Calculated properties

ωB97X-D3(BJ) run on the gas-phase silylation SiH2Cl2 + SiH4 → SiH3SiH2Cl + HCl finished: molar reaction entropy Δ_rS at T = 298 K and p = 1 bar = 16.2 J/(mol K), zero-point vibrational energy contribution to the heat of reaction = -4.1 kJ mol⁻¹
PBE0-D3(BJ)//ωB97X-D3(BJ) run on the gas-phase dissociation Mo(CO)(NO) → Mo(NO) + CO (remark: not checked against measurements; a ground state's spin is unsure) finished: bond dissociation energy D_0 = 1.26 eV
transition-state theory on rev-vdW-DF2//r2SCAN+rVV10 run on α-cristobalite SiO2(101) with 4.9 single silanols per nm², reaction O-MoCl4* + BH3 → O-MoHCl3* + BH2Cl (ligand swap with a co-reactant; following O-H* + MoCl5 → O-MoCl4* + HCl; the grafted Mo is bonded to one O of the surface), 1.63 nm² cell (remark: not checked against measurements; the products lie above the transition state) finished: log10 of the rate constant in s⁻¹ from the adsorbed state at 400 °C = 8.7
rev-vdW-DF2//r2SCAN+rVV10 run on clean Ru(0001), reaction [C2F3O2]* + HfCl4 → Cl* + [C2F3O2]HfCl3* at a full inhibitor layer of CF3COOH (bound by CF3COOH → C2O2F3* + ½ H2; 6.3 per nm²), 1.57 nm² supercell (remark: not checked against measurements) finished: ΔE_r for forming the adsorbed products from the non-interacting reactants = -0.24 eV
LC-ωPBE-D3(BJ)/SMD//B3LYP-D4 with no outer waters run on aqueous conversion of [Cr(OH)(H2O)4]⁺ (square pyramidal, quintet) to [Cr(OH)(H2O)5]⁺ (octahedral, quintet), H₂O(l) used to balance the equation (remark: not checked against measurements) finished: standard free energy change ΔG° at 25 °C = 11.1 kJ mol⁻¹
HSE06 hybrid DFT run on diamond cubic silicon (Fd-3m), Cr_Si, most stable geometry for each charge state finished: acceptor ionization energy (0/−1) = 0.89 eV, linear pressure coefficient of ε(0/-1) − E_VBM = -4 meV/GPa, pressure coefficient of the depth of the (0/-1) charge transition level below the conduction band edge = -14 meV/GPa
rev-vdW-DF2 run on cyclo-CH2CH2CH2CH2CH2_ads at the Co/Si-terminated CoSi(100) surface finished: largest C-C bond length inside the adsorbate = 1.55 Å
rev-vdW-DF2//r2SCAN+rVV10 run on a-TiO2 with a surface OH coverage of 4.1 per nm², reaction O-H* + Ti(NMe2)4 → O-Ti(NMe2)3* + HNMe2 (Ti(NMe2)4 = tetrakis(dimethylamido)titanium) at a full inhibitor layer of bis(dimethylamino)dimethylsilane (bound by SiMe2(NMe2)2 + H* → SiC4H12N* + C2H7N; 2.0 per nm²), less one molecule per cell,, 1.46 nm² supercell (remark: not checked against measurements; an unconfirmed saddle; one patch of a glass that a learned potential made) finished: transition-state energy relative to the separated reactants = -0.59 eV, reaction barrier from the adsorbed state = 0.64 eV
DLPNO-CCSD(T)/CBS//B3LYP-D4 plus ωB97M-V/SMD solvation with no outer waters run on formation of [AuCl2]⁻ from [AuCl(H2O)] and Cl⁻ in water with release of H2O (remark: the same calculation in ωB97M-V/SMD missed its lab check; the method's mean absolute error on like measurements is 9.5 log units) finished: log stability constant (log₁₀ K) at 25 °C = 15.4
a collision-limit estimate on r2SCAN-D4//PBE0-D3(BJ) run on gas-phase reaction Ti(NiPr2)4 → Ti(NiPr2)3 + NiPr2 (remark: not checked against measurements) finished: log10 of the upper-bound first-order rate constant (s⁻¹) in the high-pressure limit at 200 °C = -2.3, log10 of the upper-bound first-order rate constant (s⁻¹) in the high-pressure limit at 300 °C = 2.0, log10 of the upper-bound first-order rate constant (s⁻¹) in the high-pressure limit at 400 °C = 5.1
r2SCAN meta-GGA run on aluminum (Fm-3m), (111) cleavage with O occupying interstitial sites on the fracture plane, O coverage 3.63 atoms nm⁻² or 1 per 4 primitive 1×1 cells, no net cell charge, cleavage through a 2.30 Å interlayer gap finished: rigid-body separation energy E_sep at a crack opening of 2.2 Å = 1.187 J/m2, energy per unit area to pull the two halves far apart without relaxation = 1.328 J/m2
rev-vdW-DF2 run on Ge in place of one Sc atom 4.8 Å below the Sc-terminated ScSi(010) surface, axes c < a < b (remark: run without spin, though it may be magnetic) finished: vertical position of Ge above the clean surface's outermost atoms = -4.63 Å, off-site relaxation distance of germanium = 0.20 Å, Ge–Si nearest-neighbour distance = 2.65 Å, q_Bader(Ge) = -0.09 e, maximum host-atom displacement = 0.10 Å
scalar-relativistic r2SCAN run on an isolated pair of neutral Fe and Rb atoms, lowest electronic state found, spin-unrestricted finished: total spin squared ⟨S²⟩ at an interatomic distance of 0.25 Å = 0.76, total spin squared ⟨S²⟩ at an interatomic distance of 0.3 Å = 0.76, total spin squared ⟨S²⟩ at an interatomic distance of 0.35 Å = 0.75, total spin squared ⟨S²⟩ at an interatomic distance of 0.4 Å = 8.75, total spin squared ⟨S²⟩ at an interatomic distance of 0.45 Å = 8.75, total spin squared ⟨S²⟩ at an interatomic distance of 0.5 Å = 0.76
HSE06 (relaxed in HSE06) run on O_i defect in amorphous In-Ga oxide, cation ratio In:Ga = 2:1, at a site where it rests at charge 0 as a peroxide ion, with O bonded to In at 2.14 Å, In at 2.15 Å, and O bonded to In at 2.27 Å, In at 2.28 Å, In at 2.63 Å, Fermi level at the conduction band minimum, against ½O2 (remark: a learned potential made the glass; not checked against measurements, and a related check on crystals missed; one site in one model; includes a lasting rearrangement of the glass) finished: charged-state formation energy (q = 0) = 0.54 eV
ωB97M-V/SMD//B3LYP-D4 with 12 explicit outer waters run on reaction of [Cu(H2O)6]²⁺ with H2NSO3⁻ in water to give [Cu(H2NSO3)(H2O)5]⁺ and H2O, ligand, in any protonation state: sulfamate (remark: this method missed its lab check; the method's mean absolute error on like measurements is 1.8 log units) finished: log stability constant (log₁₀ K) at 25 °C = 1.6, standard Gibbs free energy of reaction at 25 °C = -9.4 kJ mol⁻¹
transition-state theory on r2SCAN+rVV10 run on clean Mo(110), tetrakis(dimethylamido)hafnium adsorbed on a full inhibitor layer of acetylacetone (enol) (bound by Hacac → C5H7O2* + ½ H2; 3.3 per nm²), less one molecule per cell,, 1.54 nm² supercell (remark: not checked against measurements; with estimated vibrations) finished: Arrhenius activation energy for molecular desorption (250 °C) = 0.72 eV, log10 of the pre-exponential factor for molecular desorption in s⁻¹ at 250 °C = 19.1, lg(k_des/s⁻¹), molecular desorption, T = 150 °C = 10.5, lg(k_des/s⁻¹), molecular desorption, T = 250 °C = 12.2
optB88-vdW//r2SCAN+rVV10 run on amorphous HfO2 with 6.7 OH per nm², reaction Hf(NMe2)4 → HfC8H24N4(H)* (in which the surface's O-H bond parts, with what it took from the surface in brackets; Hf(NMe2)4 = tetrakis(dimethylamido)hafnium) at a full inhibitor layer of aniline (bound by aniline + OH* → C6H6N* + H2O; 4.2 per nm²), 1.19 nm² cell (remark: not checked against measurements; one patch of a glass that a learned potential made) finished: transition-state energy relative to the separated reactants = 0.53 eV, reaction barrier from the adsorbed state = 1.50 eV, shift of the transition-state energy by the inhibitor, inhibited less uninhibited surface, each at its best site = 2.80 eV
HSE06 (relaxed in HSE06) + transition-state theory with r2SCAN prefactors run on an O vacancy in amorphous InGaZnO4 (cooled at 3 K/ps), 168-atom sample no. 5 (remark: a learned potential made the glass; not checked against measurements) finished: log10 D (cm²/s) at 100 °C, q = +2 = -23.1, log10 D (cm²/s) at 200 °C, q = +2 = -18.4, log10 D (cm²/s) at 300 °C, q = +2 = -15.3, log10 D (cm²/s) at 400 °C, q = +2 = -13.2
LAK on r2SCAN geometries run on amorphous indium zinc oxide with an atomic In:Zn ratio of 2:1, O atom (bonded to 3 In and 1 Zn; 3.20 Å from the defect) at interstitial H (charge -1; as a hydroxyl; nearest metals Zn at 2.2 Å, In at 2.6 Å, Zn at 2.9 Å, In at 3.1 Å and In at 3.1 Å) (remark: such values missed their lab check; a learned potential made the glass; the structure isn't a minimum in HSE06; it may ionize in a larger cell; metals trap two of the electrons, and in HSE06 such forms are almost never as stable as charge +1; includes a lasting rearrangement of the glass) finished: nuclear quadrupole coupling constant C_Q of ¹⁷O = -2.59 MHz
PBE0-D3(BJ)//ωB97X-D3(BJ) run on the gas-phase dissociation MoCpBr → MoCp + Br (remark: not checked against measurements) finished: bond dissociation energy D_0 = 4.68 eV
PBE0-D3(BJ)//ωB97X-D3(BJ) run on fragmentation of an isolated ReO3(NH2) molecule into ReO3⁻ and NH2 upon electron attachment (remark: not checked against measurements) finished: 0 K thermochemical threshold energy = 0.63 eV
r2SCAN-D4//ωB97X-D3(BJ) run on gaseous IrO(acac)(CO), acac: acetylacetonate (remark: the singlet is spin-contaminated, so the true gap may be twice this; strong spin-orbit coupling is left out) finished: E(singlet) − E(triplet) = 25.1 kJ mol⁻¹
LAK + defect scattering theory run on Al2Y (Fd-3m), O_i (remark: not checked against measurements) finished: dilute-limit defect resistivity per at.% = 33.4 μΩ cm per at.%
CCSD(T)//ωB97X-D3(BJ) run on reaction Sc(SH)2(g) + e⁻ → Sc(SH)(g) + SH⁻(g) (remark: not checked against measurements; a ground state's spin is unsure) finished: 0 K thermochemical threshold energy = 1.59 eV
optB88-vdW//rev-vdW-DF2 run on cyclic CH2CH2CH2CHCH adsorbed on Si-terminated Mo5Si3(110) (remark: the same calculation in rev-vdW-DF2 missed its lab check) finished: ΔE_ads (negative for stable adsorption) = -1.56 eV, E_f (vs. CH4(g), H2(g)) = 3.25 eV
rev-vdW-DF2 run on NH3_ad + Br_ad → NH2_ad + HBr_ad on TaN(10-11) (ε phase, N-terminated) (remark: not checked against measurements) finished: ΔE of reaction with adsorbates at infinite separation = 1.50 eV
r2SCAN+rVV10 run on adsorbate-free 2×1-reconstructed Si(001) surface in a 4-dimer simulation cell, neutral Sn atom on Si's site, 1.18 nm² surface cell (remark: this method missed its lab check) finished: sixth-layer segregation energy, referenced to the ninth layer, negative if favourable = -0.02 eV
r2SCAN+rVV10//rev-vdW-DF2 run on reaction BOCH(CH2N(CH3)2)(CH3)* → dmap* + B* on Cu(111), dmap: 1-dimethylamino-2-propoxide (remark: not checked against measurements) finished: ΔE of reaction with adsorbates at infinite separation = 1.74 eV
harmonic transition-state theory on RPBE//rev-vdW-DF2 run on the reaction Al(C2H5)2* → Al(C2H5)* + C2H5* on Al/Co-terminated CoAl(110) finished: log₁₀ of the forward rate constant k_f (s⁻¹) at 200 °C = 12.2, log₁₀ of the forward rate constant k_f (s⁻¹) at 300 °C = 12.2, log₁₀ of the forward rate constant k_f (s⁻¹) at 400 °C = 12.3, log10 of the reverse reaction rate per site in s⁻¹ at unit coverages and 300 °C = 7.8
GGA-PBEsol run on tetragonal (P42/nmc) ZrO2 with Y on 3.12% of the cation sites, Ga on 3.12% of the cation sites and compensating vacancies on 1.56% of the O sites, stress-free, one quasi-random Zr30YGaO63 cell (remark: not checked against measurements) finished: ε_∞ (mean) = 5.49
r2SCAN-D4//PBE0-D3(BJ) run on gas-phase reaction Sb(iBu)3 → SbH(iBu)2 + Me2C=CH2 (remark: not checked against measurements) finished: enthalpy of reaction at 298 K = 89.1 kJ mol⁻¹
rev-vdW-DF2 run on solid Ti(C6H10NO2)2(OtBu)2 (C6H10NO2 has SMILES CC([O-])=CC(=O)N(C)C), C2/c phase, molecular solid, 2 formula units in each primitive cell finished: mean Ti-O bond length = 1.974 Å, closest intermolecular O···C contact = 3.12 Å, min. intermol. H-H dist. = 2.26 Å, closest intermolecular C···H contact = 2.94 Å, closest intermolecular Ti···C contact = 4.03 Å